Computed values

- Ca2ZrO4 (Pbam): r2SCAN, at 300 K with vibrations mean atomic volume at T = 300 K (r²SCAN, lattice vibrations included) 13.41 Å³ per atom
- Nd₂Co₂In (Cmmm): r2SCAN, at 300 K with vibrations mean atomic volume at T = 300 K (r²SCAN, lattice vibrations included) 23.05 Å³ per atom